{"compound": "the reaction Ru(C6H6)(chd)* → Ru(chd)* + C6H6* on Al-terminated RuAl(100) precovered with 6.2 CH3 per nm²", "system": "1.61 nm² cell, chd: 1,3-cyclohexadiene", "method": "optB88-vdW//rev-vdW-DF2", "remark": "the same calculation in rev-vdW-DF2 missed its lab check on clean surfaces' barriers", "Ea from the adsorbed reactant [eV]": 1.76, "transition-state level on the energy profile, with the gas-phase reactant as zero [eV]": 0.77}
{"compound": "rutile GeO2", "space_group": "P42/mnm", "system": "Ni on Ge's site, charge -2, spin 1, about D2h symmetry, nucleus: O with 3 Ge at 1.86 to 1.90 Å, 4.38 Å from the atom with the most spin, mean of 2 alike", "method": "HSE", "¹⁷O isotropic hyperfine coupling constant [MHz]": -4.30, "axial component of the ¹⁷O hyperfine tensor, (A∥ − A_iso)/2 [MHz]": -0.35, "¹⁷O NQCC [MHz]": 7.70, "ηQ": 0.12, "N↑ − N↓ in the atom's Voronoi cell [electrons]": 0.003, "local s-channel spin population (PAW-sphere projection) [electrons]": 0.001}
{"compound": "zinc monosulfide (ZnS)", "space_group": "F4̄3m", "system": "P_S at the Zn core of the 30° Shockley partial dislocation, Burgers vector 1/6⟨112⟩, line along ⟨110⟩, glide plane (111), core structure: glide set, unreconstructed, one defect per 15.2 Å of line", "method": "r²SCAN", "remark": "not checked against measurements", "ε(0/-1) − E_VBM in the bulk [eV]": 0.46}
{"compound": "[TiCl(OH)(H₂O)₄]+ (solvent: water)", "system": "octahedral, doublet", "method": "ωB97M-V/SMD//B3LYP-D4 with no outer waters", "partial charge on Ti from IAO population analysis [e]": 1.31, "Cl ligand charge (IAO) [e]": -0.62, "IAO partial charge of the OH ligand [e]": -0.39, "IAO charge per coordinated H2O (avg.) [e]": 0.17, "most positive H atomic charge (IAO) [e]": 0.439, "spin population ρs(Ti)": 0.99}
{"compound": "diffusion of the interstitial B along the Σ5 (310)[001] symmetric tilt grain boundary in fluorite CoSi2", "method": "GGA-PBEsol", "remark": "not checked against measurements; a path might leave an antisite behind", "migration barrier Em, [001] direction [eV]": 1.64, "migration barrier Em, [13̄0] direction [eV]": 1.99}
{"compound": "dissociation of adsorbed NH₃ into NH₂* and H* on Si-terminated Mo₅Si₃(110)", "method": "r2SCAN+rVV10//rev-vdW-DF2", "remark": "the same calculation in rev-vdW-DF2 missed its lab check", "Ea from the adsorbed reactant [eV]": 0.93, "transition-state level on the energy profile, with the gas-phase reactant as zero [eV]": -0.08}
{"compound": "non-crystalline In–Ga–Zn oxide with [In]:[Ga]:[Zn] = 3:1:1", "system": "O atom (bonded to 1 In and 2 Ga; 2.60 Å from the defect) at an O vacancy with one H 2.8 Å away (charge -1; as H on metal; the missing O was bonded to 3 In and 1 Ga; the metals nearest to the vacant site are Ga at 1.4 Å, In at 2.0 Å, In at 2.5 Å, In at 3.6 Å and Ga at 3.9 Å)", "method": "r²SCAN", "remark": "not checked against measurements; a learned potential made the glass; metals trap two of the electrons, and in HSE06 such forms are almost never as stable as charge +1; without the cell's charged background, about 0.2 eV higher per unit of positive charge; with the core hole its sign may differ", "ΔEB(O 1s, initial state) with respect to the pristine-film O average [eV]": 0.48, "initial-state contribution to the O 1s binding energy shift, referenced to the same atom with no defect present [eV]": -0.04}
{"compound": "SiC", "space_group": "F-43m", "system": "Ga on Si's site at the C core of the 90° Shockley partial, Burgers vector 1/6⟨112⟩, line along ⟨110⟩, glide plane (111), core structure: glide set, with the double-period reconstruction, one defect per 12.3 Å of line", "method": "HSE06 on r2SCAN geometries", "remark": "the same calculation in r2SCAN missed its lab check in Si", "binding energy to the dislocation in charge state -1 (positive = attractive) [eV]": 0.53, "binding energy to the dislocation in charge state 0 (positive = attractive) [eV]": 0.98}
{"compound": "initially bare amorphous HfO₂, then with 0.8 HBr per nm² added", "system": "recoil ejection of OH from the surface, kick along the outward normal to the group OH as a whole, which has 2 O-Hf bonds to the surface and whose O lies 1.17 Å below the highest atom, 1.19 nm² cell at 0 K, one trajectory after a recoil of 8.44 eV", "method": "r2SCAN molecular dynamics", "remark": "a learned potential made the glass", "change in potential energy ΔU at t = 62.64 fs [eV]": 6.47, "change in potential energy ΔU at t = 79.29 fs [eV]": 6.62}
{"compound": "amorphous Ga-Zn oxide (Ga:Zn = 2:1)", "system": "O atom (bonded to 2 Ga and 1 Zn; 3.18 Å from the defect) at interstitial H (charge -1; as H on metal; nearest metals Zn at 1.7 Å, Ga at 1.7 Å, Ga at 3.2 Å, Ga at 3.3 Å and Ga at 3.4 Å)", "method": "r²SCAN", "remark": "not checked against measurements; a learned potential made the glass; usually not the lowest form at this charge; includes a lasting rearrangement of the glass; without the cell's charged background, about 0.2 eV higher per unit of positive charge; with the core hole its sign may differ", "ΔEB(O 1s, initial state) with respect to the pristine-film O average [eV]": -0.19, "initial-state contribution to the O 1s binding energy shift, referenced to the same atom with no defect present [eV]": -0.08}
{"compound": "amorphous Si₂N₂O with surface concentrations [NH₂] = 1.7 nm⁻², [OH] = 3.4 nm⁻² and [NH] = 3.4 nm⁻²", "system": "etch step (*NH)(*O)Si(OH)2 + H2O(g) + H2O(g) → (*NH)Si(OH)3 + *OH + H2O(g) (H2O breaking the Si-O back bond, with a second H2O as the proton's relay; once the site has reacted with 1 H2O), at the Si that starts bonded to O at 1.62, O at 1.63, O at 1.66 and N at 1.71 Å, whose 1.66 Å bond breaks, 1.18 nm² cell", "method": "r2SCAN+rVV10", "remark": "its edge-sharing tetrahedra may be unusually reactive; one patch of a glass that a learned potential made; one site of one small amorphous model; the surface is metastable, as it has a lower form", "zero-point energy correction to the reaction energy from separated reactants to separated products [eV]": 0.07}
{"compound": "Si0.5Ge0.5(100)-(2×1), with one H on each dimer atom, then modified (added HF: 3.3 per nm²)", "system": "recoil ejection of F from the surface, kick along the outward normal to the F atom, which has 1 F-Si bond to the surface and is outermost, 1.22 nm² cell at 0 K, one trajectory after a recoil of 8.195 eV", "method": "r2SCAN molecular dynamics", "E⊥(F) at t = 76.06 fs [eV]": 0.74}